DFT results

Within DFT-r2SCAN, an In atom (neighbours O at 2.07, 2.13, 2.19, 2.22, 2.25 and 2.36 Å; nearest metal Ga at 3.17 Å; 2.63 Å from the defect) at interstitial H (charge +1; as a hydroxyl; nearest metals Zn at 2.4 Å, In at 2.6 Å, In at 2.7 Å, In at 2.8 Å and In at 2.8 Å) in InGaZnO₄ (amorphous, quench rate = 3 K/ps) (remark: such values missed their lab check, which had only other elements; a learned potential made the glass; the sign means little, as η is near 1) is found to have a ¹¹⁵In nuclear quadrupole coupling constant (C_Q) of -213 MHz and a η_Q of 0.93.
An In atom (with a share of the trapped electrons; neighbours O at 2.13, 2.18, 2.25 and 2.30 Å; nearest metal In at 2.84 Å; 4.41 Å from the defect) at interstitial H (charge -1; as a hydroxyl; nearest metals In at 2.4 Å, In at 2.5 Å, In at 2.8 Å, In at 2.9 Å and In at 2.9 Å) in amorphous In-Ga-Zn oxide (In:Ga:Zn = 4:1:1) was studied in LAK on r2SCAN geometries (remark: such values missed their lab check, which had only other elements; a learned potential made the glass; it may ionize in a larger cell; metals trap two of the electrons, and in HSE06 such forms are almost never as stable as charge +1; includes a lasting rearrangement of the glass), where its ¹¹⁵In nuclear quadrupole coupling constant (C_Q) equals 276 MHz and its η_Q equals 0.64.
Within HSE06 on r2SCAN geometries, an In atom (bonded to 6 O; 2.57 Å from the defect) at interstitial H (charge -1; as a hydroxyl; nearest metals Zn at 2.2 Å, In at 2.6 Å, Zn at 2.9 Å, In at 3.1 Å and In at 3.1 Å) in amorphous indium-zinc oxide (2:1 In:Zn) (remark: such values missed their lab check, which had only other elements; a learned potential made the glass; the structure isn't a minimum in HSE06; it may ionize in a larger cell; metals trap two of the electrons, and in HSE06 such forms are almost never as stable as charge +1; includes a lasting rearrangement of the glass; the sign means little, as η is near 1) is found to have a ¹¹⁵In nuclear quadrupole coupling constant (C_Q) of -161 MHz.
Within LAK on r2SCAN geometries, an In atom (bonded to 5 O at 2.06 to 2.17 Å) in amorphous In2O3 (defect-free, quenched sample 1) (remark: such values missed their lab check, which had only other elements; a learned potential made the glass; the sign means little, as η is near 1) is found to have a ¹¹⁵In nuclear quadrupole coupling constant (C_Q) of 121 MHz.
An In atom (bonded to 5 O; 2.71 Å from the defect) at interstitial H (charge -1; as a hydroxyl; nearest metals Zn at 2.4 Å, Zn at 2.5 Å, In at 2.7 Å, In at 2.7 Å and In at 3.5 Å) in amorphous indium-zinc oxide (5:1 In:Zn) was studied in DFT-r2SCAN (remark: such values missed their lab check, which had only other elements; a learned potential made the glass; it may ionize in a larger cell; metals trap two of the electrons, and in HSE06 such forms are almost never as stable as charge +1; includes a lasting rearrangement of the glass), where its ¹¹⁵In nuclear quadrupole coupling constant (C_Q) equals -351 MHz and its η_Q equals 0.67.
An In atom (bonded to 6 O; 2.79 Å from the defect) at interstitial H (charge +1; as a hydroxyl; nearest metals Zn at 2.4 Å, Zn at 2.6 Å, Zn at 2.6 Å, In at 2.7 Å and Zn at 2.8 Å) in amorphous In-Zn oxide (In:Zn = 1:2) was studied in HSE06 on r2SCAN geometries (remark: such values missed their lab check, which had only other elements; a learned potential made the glass), where its ¹¹⁵In nuclear quadrupole coupling constant (C_Q) equals -322 MHz.
An In atom (bonded to 6 O at 2.09 to 2.31 Å) in amorphous 3:1:1 indium-gallium-zinc oxide (defect-free, melt-quenched sample 4) was studied in HSE06 on r2SCAN geometries (remark: such values missed their lab check, which had only other elements; a learned potential made the glass; the sign means little, as η is near 1), where its ¹¹⁵In nuclear quadrupole coupling constant (C_Q) equals 200 MHz.
An In atom (with a share of the trapped electrons; neighbours O at 2.08, 2.09, 2.16 and 2.20 Å; nearest metal In at 2.93 Å; 2.3 Å from the defect) at an O vacancy (charge 0; the missing O was bonded to 2 In and 1 Ga; nearest metals In at 1.8 Å, In at 2.3 Å, Ga at 3.0 Å, Ga at 3.1 Å and Ga at 3.3 Å) in amorphous indium-gallium oxide (1:1 In:Ga) was studied in LAK on r2SCAN geometries (remark: such values missed their lab check, which had only other elements; a learned potential made the glass), where its ¹¹⁵In nuclear quadrupole coupling constant (C_Q) equals -270 MHz and its η_Q equals 0.45.
An In atom (bonded to 6 O at 2.11 to 2.46 Å) in amorphous 2:1:1 indium-gallium-zinc oxide (defect-free, melt-quenched sample 6) was studied in HSE06 on r2SCAN geometries (remark: such values missed their lab check, which had only other elements; a learned potential made the glass), where its ¹¹⁵In nuclear quadrupole coupling constant (C_Q) equals 236 MHz.
An In atom (bonded to 5 O; 3.56 Å from the defect) at interstitial H (charge -1; as H on metal; nearest metals Zn at 1.6 Å, Ga at 1.8 Å, In at 3.1 Å, Ga at 3.2 Å and Ga at 3.2 Å) in amorphous 1:2:1 indium-gallium-zinc oxide was studied in HSE06 on r2SCAN geometries (remark: such values missed their lab check, which had only other elements; a learned potential made the glass; usually not the lowest form at this charge; the sign means little, as η is near 1), where its ¹¹⁵In nuclear quadrupole coupling constant (C_Q) equals 255 MHz.
Within LAK on r2SCAN geometries, an In atom (bonded to 5 O; 3.47 Å from the defect) at interstitial H (charge -1; as a hydroxyl; nearest metals In at 2.2 Å, Zn at 2.4 Å, Zn at 2.5 Å, In at 2.5 Å and In at 2.9 Å) in amorphous 5:1:6 indium-gallium-zinc oxide (remark: such values missed their lab check, which had only other elements; a learned potential made the glass; metals trap two of the electrons, and in HSE06 such forms are almost never as stable as charge +1; includes a lasting rearrangement of the glass) is found to have a ¹¹⁵In nuclear quadrupole coupling constant (C_Q) of 99 MHz.
Within DFT-r2SCAN, an In atom (bonded to 5 O; 2.26 Å from the defect) at an O vacancy holding one H (charge -1; as H on metal; the missing O was bonded to 4 In; nearest metals In at 2.2 Å, In at 2.2 Å, In at 2.2 Å, In at 2.3 Å and In at 3.6 Å) in amorphous 10:1:1 indium-gallium-zinc oxide (remark: such values missed their lab check, which had only other elements; a learned potential made the glass; it may ionize in a larger cell; metals trap two of the electrons, and in HSE06 such forms are almost never as stable as charge +1) is found to have a ¹¹⁵In nuclear quadrupole coupling constant (C_Q) of -223 MHz and a η_Q of 0.63.
An In atom (bonded to 5 O at 2.05 to 2.17 Å) in amorphous 5:1:3 indium-gallium-zinc oxide (defect-free, melt-quenched sample 3) was studied in LAK on r2SCAN geometries (remark: such values missed their lab check, which had only other elements; a learned potential made the glass), where its ¹¹⁵In nuclear quadrupole coupling constant (C_Q) equals -175 MHz.
Within DFT-r2SCAN, an In atom (bonded to 5 O; 2.71 Å from the defect) at an O vacancy holding one H (charge +1; as H on metal; the missing O was bonded to 1 In and 2 Ga; nearest metals Ga at 1.9 Å, Ga at 1.9 Å, In at 2.7 Å, Zn at 3.4 Å and In at 3.5 Å) in amorphous 1:3:2 indium-gallium-zinc oxide (remark: such values missed their lab check, which had only other elements; a learned potential made the glass) is found to have a ¹¹⁵In nuclear quadrupole coupling constant (C_Q) of 422 MHz and a η_Q of 0.20.
Within LAK on r2SCAN geometries, an In atom (bonded to 6 O at 2.06 to 2.43 Å) in amorphous 2:2:1 indium-gallium-zinc oxide (defect-free, melt-quenched sample 6) (remark: such values missed their lab check, which had only other elements; a learned potential made the glass) is found to have a ¹¹⁵In nuclear quadrupole coupling constant (C_Q) of -275 MHz.
An In atom (bonded to 5 O at 2.07 to 2.43 Å) in amorphous indium-gallium oxide (2:1 In:Ga) (defect-free, melt-quenched sample 1) was studied in HSE06 on r2SCAN geometries (remark: such values missed their lab check, which had only other elements; a learned potential made the glass), where its ¹¹⁵In nuclear quadrupole coupling constant (C_Q) equals -221 MHz.